4H-SiC [P63mc], Mg on Si's site next to interstitial C, on the quasi-cubic site of Si, net spin 0 μB at charge 0 and 1 μB at charge -1; HISS (remark: such values missed their lab check); ΔE_rel at q = 0, initial geometry q = -1: 0.84 eV; S (q = 0, from the q = -1 geometry): 14; 1D effective phonon energy ħΩ, charge 0, 0/-1 CCD: 55 meV; ΔE_rel at q = -1, initial geometry q = 0: 0.77 eV; S (q = -1, from the q = 0 geometry): 11; 1D effective phonon energy ħΩ, charge -1, 0/-1 CCD: 69 meV
wurtzite AlN [P63mc], P on Al's site, net spin 0 μB at charge +2 and 1 μB at charge +1; HISS (remark: one charge is never the lowest (negative U); from an extrapolated curve; such values missed their lab check); ΔE_rel at q = +1, initial geometry q = +2: 1.45 eV; S (q = +1, from the q = +2 geometry): 22
ordered Hf0.5Zr0.5O2 [Pc], defect pair of Y incorporated on the Zr sublattice and H at an interstitial site, total magnetic moment 1 μB for q = -1 and 0 μB for q = -2, metastable configuration at q = -2; DD-r2SCAN (remark: one charge is never the lowest (negative U); such values missed their lab check); ΔE_rel at q = -1, initial geometry q = -2: 2.18 eV
corundum (Al2O3), W at an interstitial site, total magnetic moment 1 μB for q = +3 and 2 μB for q = +2, metastable configuration at q = +3; r2SCAN (remark: one charge is never the lowest (negative U); the same atoms are lower as another defect; such values missed their lab check); ΔE_rel at q = +3, initial geometry q = +2: 1.09 eV; S (q = +3, from the q = +2 geometry): 12; 1D effective phonon energy ħΩ, charge +3, +3/+2 CCD: 81 meV; ΔE_rel at q = +2, initial geometry q = +3: 1.12 eV; S (q = +2, from the q = +3 geometry): 12; 1D effective phonon energy ħΩ, charge +2, +3/+2 CCD: 81 meV
monoclinic Ga2O3, defect pair of Ca incorporated on the Ga sublattice and the Ga vacancy, Ga sites with 4 O ligands, mean bond length 1.84 Å, and 6 O ligands, mean bond length 2.00 Å, net spin moment 0 μB when the charge is -2 and 1 μB when it is -3, metastable geometry at charge -2; HISS (remark: one charge is never the lowest (negative U); may be a broken-symmetry spin state; the pair isn't bound at some charges; an unsure charge correction; such values missed their lab check); ΔE_rel at q = -2, initial geometry q = -3: 1.42 eV; S (q = -2, from the q = -3 geometry): 35; 1D effective phonon energy ħΩ, charge -2, -2/-3 CCD: 37 meV; ΔE_rel at q = -3, initial geometry q = -2: 1.53 eV; S (q = -3, from the q = -2 geometry): 34; 1D effective phonon energy ħΩ, charge -3, -2/-3 CCD: 41 meV
zircon-type HfSiO4, N incorporated on the O sublattice, total magnetic moment 1 μB for q = +2 and 0 μB for q = +1, metastable configuration at q = +1; DD-r2SCAN (remark: one charge is never the lowest (negative U); the same atoms are lower as another defect; such values missed their lab check); ΔE_rel at q = +2, initial geometry q = +1: 1.34 eV; S (q = +2, from the q = +1 geometry): 28; 1D effective phonon energy ħΩ, charge +2, +2/+1 CCD: 41 meV; ΔE_rel at q = +1, initial geometry q = +2: 1.40 eV; S (q = +1, from the q = +2 geometry): 29; 1D effective phonon energy ħΩ, charge +1, +2/+1 CCD: 42 meV
zinc-blende GaP [F-43m], Ta on Ga's site, net spin 2 μB at charge 0 and 1 μB at charge -1; HISS (remark: the spin is unsure; one charge would lose its carrier to a band; such values missed their lab check); ΔE_rel at q = 0, initial geometry q = -1: 0.08 eV; S (q = 0, from the q = -1 geometry): 3.0; 1D effective phonon energy ħΩ, charge 0, 0/-1 CCD: 24 meV; ΔE_rel at q = -1, initial geometry q = 0: 0.08 eV; S (q = -1, from the q = 0 geometry): 2.9; 1D effective phonon energy ħΩ, charge -1, 0/-1 CCD: 24 meV
h-BN [P63/mmc], interstitial H, net spin 1 μB at charge 0 and 0 μB at charge -1; DD-r2SCAN (remark: one charge is never the lowest (negative U); such values missed their lab check); ΔE_rel at q = 0, initial geometry q = -1: 0.93 eV; S (q = 0, from the q = -1 geometry): 16; 1D effective phonon energy ħΩ, charge 0, 0/-1 CCD: 53 meV; ΔE_rel at q = -1, initial geometry q = 0: 1.31 eV; S (q = -1, from the q = 0 geometry): 18; 1D effective phonon energy ħΩ, charge -1, 0/-1 CCD: 70 meV
zinc-blende Ge0.5Si0.5, Ni incorporated on the Ge sublattice; r2SCAN with HSE06 band edges (remark: unreliable, as a larger cell changes the relaxation energy greatly; this method missed its lab check on levels); E_rel (e⁻ capture at q = 0): 0.16 eV
periclase (MgO), B incorporated on the Mg sublattice, overall spin moment 1 μB when the defect charge is 0, 0 μB when it is -1; r2SCAN (remark: such values missed their lab check); ΔE_rel at q = 0, initial geometry q = -1: 2.66 eV
Ge-I, defect pair of the vacancy and H at an interstitial site, overall spin moment 1 μB when the defect charge is -2, 0 μB when it is -3; HISS (remark: from an extrapolated curve; such values missed their lab check); ΔE_rel at q = -2, initial geometry q = -3: 0.15 eV; S (q = -2, from the q = -3 geometry): 12
InGaZnO4 [P2/m], F on O's site next to Li on Zn's site, with its cations ordered, on the O site with 3 In + 1 Zn neighbours at a mean 2.12 Å, net spin 2 μB at charge +2 and 1 μB at charge +1; HSE06 (remark: one charge would lose its carrier to a band; from an extrapolated curve; such values missed their lab check); ΔE_rel at q = +2, initial geometry q = +1: 0.89 eV; S (q = +2, from the q = +1 geometry): 27
cubic ordered AlSb0.125As0.875 [F-43m], Cr incorporated on the Al sublattice, ordered alloy, 16e site, first shell of 3 As and 1 Sb atoms, mean neighbour distance 2.49 Å; r2SCAN with HSE06 band edges (remark: unreliable, as a larger cell changes the relaxation energy greatly; this method missed its lab check on levels); reorganisation energy λ for hole capture by a centre of charge -1: 0.13 eV; average phonon energy for hole capture in charge state -1: 33 meV
wurtzite ZnO [P63mc], F on O's site next to a vacancy of Zn, net spin 1 μB at charge 0 and 0 μB at charge -1; HISS (remark: such values missed their lab check); ΔE_rel at q = 0, initial geometry q = -1: 0.92 eV; S (q = 0, from the q = -1 geometry): 29; 1D effective phonon energy ħΩ, charge 0, 0/-1 CCD: 28 meV; ΔE_rel at q = -1, initial geometry q = 0: 1.08 eV; S (q = -1, from the q = 0 geometry): 29; 1D effective phonon energy ħΩ, charge -1, 0/-1 CCD: 34 meV
monoclinic HfO2, defect pair of Al incorporated on the Hf sublattice and Al incorporated on the Hf sublattice, total magnetic moment 1 μB for q = -1 and 0 μB for q = -2, metastable configuration at q = -1; HISS (remark: one charge is never the lowest (negative U); such values missed their lab check); ΔE_rel at q = -1, initial geometry q = -2: 1.29 eV; S (q = -1, from the q = -2 geometry): 36; 1D effective phonon energy ħΩ, charge -1, -1/-2 CCD: 31 meV; ΔE_rel at q = -2, initial geometry q = -1: 1.49 eV; S (q = -2, from the q = -1 geometry): 39; 1D effective phonon energy ħΩ, charge -2, -1/-2 CCD: 34 meV
rutile TiO2 [P42/mnm], Pt incorporated on the Ti sublattice, overall spin moment 0 μB when the defect charge is 0, 1 μB when it is -1; r2SCAN (remark: depends on the cell's size; such values missed their lab check); ΔE_rel at q = 0, initial geometry q = -1: 0.47 eV; S (q = 0, from the q = -1 geometry): 8.6; 1D effective phonon energy ħΩ, charge 0, 0/-1 CCD: 37 meV; 1D effective phonon energy ħΩ, charge -1, 0/-1 CCD: 31 meV
Si-I, Gd on a lattice site; DD-RSH-CAM (remark: not converged with the cell's size; a charge may not be stable; unreliable, as a larger cell changes the relaxation energy greatly; this method missed its lab check on levels); reorganisation energy λ for hole capture by a centre of charge -1: 0.20 eV
beta-Si3N4 [P63/m], Ta at an interstitial site, total magnetic moment 1 μB for q = 0 and 0 μB for q = -1, metastable configuration at q = -1; DD-r2SCAN (remark: one charge is never the lowest (negative U); such values missed their lab check); ΔE_rel at q = 0, initial geometry q = -1: 0.50 eV; S (q = 0, from the q = -1 geometry): 6.0; 1D effective phonon energy ħΩ, charge 0, 0/-1 CCD: 67 meV; ΔE_rel at q = -1, initial geometry q = 0: 0.47 eV; S (q = -1, from the q = 0 geometry): 5.7; 1D effective phonon energy ħΩ, charge -1, 0/-1 CCD: 64 meV
wurtzite GaN [P63mc], defect pair of Mg incorporated on the Ga sublattice and the Ga vacancy, overall spin moment 2 μB when the defect charge is -2, 1 μB when it is -3; HSE06 (remark: the pair isn't bound at some charges; such values missed their lab check); ΔE_rel at q = -2, initial geometry q = -3: 0.56 eV; S (q = -2, from the q = -3 geometry): 13; 1D effective phonon energy ħΩ, charge -2, -2/-3 CCD: 35 meV; ΔE_rel at q = -3, initial geometry q = -2: 0.65 eV; S (q = -3, from the q = -2 geometry): 15; 1D effective phonon energy ħΩ, charge -3, -2/-3 CCD: 39 meV
cubic Sc2O3 [Ia-3], Mg on Sc's site, on the Sc site with 6 O neighbours at a mean 2.12 Å, net spin 1 μB at charge 0 and 0 μB at charge -1, in a metastable form at charge -1; HISS (remark: the same atoms are lower as another defect; such values missed their lab check); ΔE_rel at q = 0, initial geometry q = -1: 1.35 eV; S (q = 0, from the q = -1 geometry): 28; 1D effective phonon energy ħΩ, charge 0, 0/-1 CCD: 44 meV; ΔE_rel at q = -1, initial geometry q = 0: 1.54 eV; S (q = -1, from the q = 0 geometry): 30; 1D effective phonon energy ħΩ, charge -1, 0/-1 CCD: 47 meV
diamond (C), Cl on a lattice site, overall spin moment 1 μB when the defect charge is +2, 2 μB when it is +1; DD-r2SCAN (remark: the spin is unsure; such values missed their lab check); ΔE_rel at q = +2, initial geometry q = +1: 0.58 eV; S (q = +2, from the q = +1 geometry): 7.1; 1D effective phonon energy ħΩ, charge +2, +2/+1 CCD: 81 meV; ΔE_rel at q = +1, initial geometry q = +2: 0.74 eV; S (q = +1, from the q = +2 geometry): 9.7; 1D effective phonon energy ħΩ, charge +1, +2/+1 CCD: 77 meV
tetragonal SrTiO3 [I4/mcm], Pd incorporated on the Ti sublattice, overall spin moment 0 μB when the defect charge is 0, 1 μB when it is -1; HSE06 (remark: depends on the cell's size; may include a distortion of the host itself; such values missed their lab check); ΔE_rel at q = 0, initial geometry q = -1: 1.20 eV; S (q = 0, from the q = -1 geometry): 25; 1D effective phonon energy ħΩ, charge 0, 0/-1 CCD: 42 meV; ΔE_rel at q = -1, initial geometry q = 0: 1.24 eV; S (q = -1, from the q = 0 geometry): 25; 1D effective phonon energy ħΩ, charge -1, 0/-1 CCD: 43 meV
monoclinic ZrO2 [P21/c], Ag on Zr's site, net spin 1 μB at charge 0 and 0 μB at charge -1; DD-r2SCAN (remark: one charge is never the lowest (negative U); the same atoms are lower as another defect; such values missed their lab check); ΔE_rel at q = 0, initial geometry q = -1: 1.31 eV; S (q = 0, from the q = -1 geometry): 33; 1D effective phonon energy ħΩ, charge 0, 0/-1 CCD: 35 meV; ΔE_rel at q = -1, initial geometry q = 0: 1.50 eV; S (q = -1, from the q = 0 geometry): 36; 1D effective phonon energy ħΩ, charge -1, 0/-1 CCD: 38 meV
2H-MoSe2, Fe incorporated on the Mo sublattice; r2SCAN+rVV10 with HSE06 band edges (remark: unreliable, as a larger cell changes the relaxation energy greatly; this method missed its lab check on levels); reorganisation energy λ for hole capture by a centre of charge -1: 0.10 eV; average phonon energy for hole capture in charge state -1: 16 meV